Simulation summary

| formula | symmetry | case | method | remark | result |
|---|---|---|---|---|---|
| fluorinated β-Ga₂O₃(010) with 11.6 F/nm² | - | top Ga atom (originally bonded to 3 F and 2 O) carrying 1 NMe2 (the surface has 1 F fewer), 1.37 nm² cell | r2SCAN+rVV10 | the surface is metastable, as it has a lower form | Bader net atomic charge (NAC) of Ga 1.98 e; total ligand charge by Bader partitioning -0.35 e; outward relaxation of the Ga atom 0.04 angstrom; shortest Ga–surface bond length 1.86 angstrom; number of remaining Ga–surface bonds 4 |
| α-quartz SiO2 | P3221 | interstitial Ag, charge +2, spin 1/2, about C2 symmetry, nucleus: Si with 4 O at 1.58 to 1.69 Å, 2.89 Å from the atom with the most spin, mean of 2 alike | r2SCAN on HSE06 geometries | - | site spin magnetisation (Voronoi-cell integration) -0.001 electrons |
| the reaction SiClI3* → SiI3* + Cl* on Si-terminated NbSi2(10-12) | - | - | optB88-vdW//rev-vdW-DF2 | the same calculation in rev-vdW-DF2 missed its lab check; the path may rise further; only an estimate, as no saddle converged | barrier height from the adsorbed reactant to the transition state 0.16 eV; apparent activation energy relative to the gas-phase reactant -0.74 eV |
| gas-phase ion-pair formation e⁻ + B(OMe)2 → B(OMe)⁺ + OCH3⁻ + e⁻ | - | - | r2SCAN-D4//ωB97X-D3(BJ) | not checked against measurements | thermochemical threshold at 0 K 11.06 eV |
| reaction C2* → 2 C* on Si-terminated HfSi(210) (axes b < c < a) | - | - | harmonic transition-state theory on r2SCAN+rVV10//rev-vdW-DF2 | the same calculation in rev-vdW-DF2 missed its lab check on barriers; the surface itself rearranges; the saddle has no imaginary mode on a rigid slab; a lower minimum than the products' lies just after the saddle | log10 of the reverse reaction rate per site in s⁻¹ at unit coverages and 300 °C 10.1 |
| gas-phase dissociation InCl3(OMe2) → InCl3 + Me2O | - | - | r2SCAN-D4//ωB97X-D3(BJ) | not checked against measurements | bond dissociation energy D_0 1.03 eV |
| amorphous 2:1:1 indium-gallium-zinc oxide | - | O atom (bonded to 2 In and 1 Ga; 2.95 Å from the defect) at an O vacancy holding two H (charge +2; as one H on metal and a hydroxyl; the missing O was bonded to 4 In; nearest metals In at 2.0 Å, In at 2.3 Å, In at 2.4 Å, In at 2.7 Å and In at 3.6 Å) | r2SCAN | not checked against measurements; a learned potential made the glass; without the cell's charged background, about 0.2 eV higher per unit of positive charge; with the core hole its sign may differ | initial-state oxygen 1s core-electron binding energy minus its mean value in the film without defects -0.04 eV; O 1s BE shift (initial state only, same atom, defective minus pristine) -0.03 eV |
| gaseous Ge(O)H⁺ | - | singlet, rearranged, cation of: hydridooxogermanium | ωB97X-D3(BJ) | - | Ge partial atomic charge (Hirshfeld) 0.97 e; O partial atomic charge (Hirshfeld) -0.24 e; H partial atomic charge (Hirshfeld) 0.27 e |
| metathesis reaction TiBr₄ + Al(C₂H₅)₃ → Ti(C₂H₅)Br₃ + Al(C₂H₅)₂Br in the gas phase | - | - | PW6B95-D3(BJ)//ωB97X-D3(BJ) | not checked against measurements | enthalpy of the singlet transition state for step 2 of 2 relative to the separated reactants at 298 K -31.0 kJ/mol |
| germanium-doped tetragonal-phase HfO₂ (P42/nmc), doping level 18.8% of cation sites | - | stress-free, one quasi-random Hf26Ge6O64 cell | LDA | the same calculation in r2SCAN+rVV10 missed its lab check; the tetragonal cell is distorted, and is tetragonal only on average | orientationally averaged static dielectric constant, clamped cell 27.8; smallest principal component of the clamped static dielectric tensor 17.1; intermediate principal static κ at fixed strain 28.3; maximum principal static dielectric constant, strain-clamped 37.9 |
| (111) face of platinum with one phosphorus atom incorporated substitutionally in its first atomic layer | - | P relaxes off the site | RPBE on rescaled rev-vdW-DF2 geometries | the same calculation in rev-vdW-DF2 missed its lab check on pure metals | energy change on replacing one platinum atom with phosphorus drawn from gaseous PH₃ less 3/2 H₂, the removed atom going to solid platinum -0.59 eV; ΔE_seg (this site minus the equivalent site at 4.6 Å depth) -0.54 eV |
| low-density amorphous InGaZnO₄ (5.53 g/cm³) | - | O atom (bonded to 2 In and 1 Zn; 3.05 Å from the defect) at an O vacancy holding two H (charge +2; as one H on metal and a hydroxyl; the missing O was bonded to 3 In and 1 Ga; nearest metals Ga at 1.9 Å, In at 2.3 Å, In at 2.4 Å, In at 2.6 Å and In at 3.5 Å) | LAK on r2SCAN geometries | such values missed their lab check; a learned potential made the glass; includes a lasting rearrangement of the glass | NQCC C_Q for ¹⁷O 3.43 MHz |
| intermediate in the aqueous oxidation of the Si-H bond of Si(GeH3)2(OH)-H (a cluster model of SiGe) by HO2⁻ | - | 3 further explicit waters, etchant at 1 mol/L, multistep oxidation; at this point: adduct | ωB97M-V/SMD//B3LYP-D4 | - | WBI of the Si–H bond to the leaving group 0.84; IAO net charge q(Si) of the central atom 1.00 e; IAO charge on the leaving H -0.22 e |
| wurtzite Al₀.₇₅Sc₀.₂₅N:Hf with 6.25% cation-site substitution and 2.08% of cation sites vacant for charge compensation | - | stress-free, one quasi-random Al32Sc12Hf3N48 cell, single domain | LDA | not checked against measurements | e33 piezoelectric coefficient 3.03 C m⁻²; e31 piezoelectric coefficient -0.76 C m⁻²; e15 piezoelectric coefficient -0.23 C m⁻²; piezoelectric modulus e31,f of a laterally clamped film -2.80 C m⁻² |
| isolated system of one neutral sulfur atom and one neutral lanthanum atom | - | lowest electronic state found, relative to the separate atoms | scalar-relativistic Hartree-Fock | not checked against measurements | interaction energy ΔE_int at 2 Å -1.276 eV; interaction energy ΔE_int at 2.2 Å -3.233 eV |
| Al(CH3CH(CH2)CH3)2(dmap) adsorbed on Al-terminated θ-CuAl2(001) | - | dmap: 1-dimethylamino-2-propoxide | optB88-vdW//rev-vdW-DF2 | the same calculation in rev-vdW-DF2 missed its lab check on binding energies | harmonic-oscillator adsorption free energy at 10 Pa, 200 °C -0.46 eV; harmonic-oscillator adsorption free energy at 10 Pa, 300 °C -0.15 eV; harmonic-oscillator adsorption free energy at 10 Pa, 400 °C 0.15 eV |
| gas-phase reaction Sn(NEtMe)4 → Sn(NHMe)(NEtMe)3 + C2H4 | - | - | ωB97M-V//PBE0-D3(BJ) | not checked against measurements | ΔH^‡(298 K), single step 264.6 kJ/mol; Δ‡G (one step, 298 K, 1 bar) 264 kJ/mol; Δ‡G (one step, 500 K, 1 bar) 264 kJ/mol; Δ‡G (one step, 700 K, 1 bar) 264 kJ/mol |
| La-doped tetragonal (P42/nmc) Hf₀.₅Zr₀.₅O₂ with La on 12.5% of cation sites and compensating vacancies on 3.12% of O sites | - | clamped to the polar phase's (111) plane at +2% biaxial strain, in its own lowest orientation, one quasi-random Hf14Zr14La4O62 cell | PBEsol | not checked against measurements; the tetragonal cell is distorted, and is tetragonal only on average | orientationally averaged ε∞ 5.22 |
| tetragonal (P42/nmc) ZrO₂ co-doped with 3.12 at.% Mg and 3.12 at.% Mo (cation basis) | - | stress-free, one quasi-random Zr30MgMoO64 cell | LDA | not checked against measurements | smallest of the three pseudocubic lattice parameters 5.031 angstrom; intermediate-length cell edge in the pseudocubic setting 5.032 angstrom; longest pseudocubic lattice parameter 5.106 angstrom |
| zinc-blende SiC | - | W replacing Si | DD-RSH-CAM | - | ZPL position for electron capture by a center of charge +2 1.23 eV; relaxation energy for electron capture in charge state +2 0.35 eV; mean phonon energy of the q → q − 1 electron-capture transition with q = +2 102 meV; S (Huang–Rhys, lower bound) for e⁻ capture at q = +2 3.5; classical nonradiative multiphonon (NMP) barrier for electron capture in charge state +2 0.54 eV; PL band maximum ħω_max for radiative capture of a CBM electron in charge state +2 0.88 eV |
| ordered Hf₀.₅Zr₀.₅O₂ | Pc | Al-H pair (Al(Hf)–Hᵢ), polar orthorhombic phase, Hf and Zr in alternate (001) planes, charge 0, C1 symmetry, local vibrational mode: the highest of 2, mainly a stretch of O-H | HSE06 at r2SCAN's lattice | - | vibrational frequency in the harmonic approximation 3579 1/cm |
| bare Rh(111) | - | surface Rh atom (bonded to 9 Rh, and to C and Al of the adsorbate; 0.2 Å above the adsorbate-free surface's top heavy atom) beside reacted AlMe2Cl (split into CH3AlCl (on Rh) and CH3 (on Rh)), coverage 1.01 per nm² | r2SCAN ΔSCF on r2SCAN+rVV10 geometries | its lab check passed, but had no case like this; other products may be lower | Rh 3d5/2 BE (vs. EF, one-point calibration to experiment) 307.17 eV; Rh 3d5/2 relative binding energy (substrate line set to zero) -0.05 eV; initial-state term of ΔEB(Rh 3d5/2) relative to the substrate line -0.32 eV; final-state contribution to the Rh 3d5/2 core-level shift relative to the substrate peak 0.27 eV |
| interstitial hydrogen in amorphous gallium zinc oxide (Ga:Zn = 2:1) | - | 168-atom sample no. 7 | HSE06 (relaxed in HSE06) + transition-state theory with r2SCAN prefactors | a learned potential made the glass; the activation energy is too high, to judge by measurements | log10(D [cm²/s]) (q = +1, T = 100 °C) -17.1; log10(D [cm²/s]) (q = +1, T = 200 °C) -13.9; log10(D [cm²/s]) (q = +1, T = 300 °C) -11.8; log10(D [cm²/s]) (q = +1, T = 400 °C) -10.2 |
| amorphous 2:2:1 indium-gallium-zinc oxide | - | O atom (bonded to 2 In and 2 Zn at 1.96 to 2.23 Å), defect-free, quenched sample 5 | LAK on r2SCAN geometries | such values missed their lab check; a learned potential made the glass | NQCC C_Q for ¹⁷O -1.91 MHz |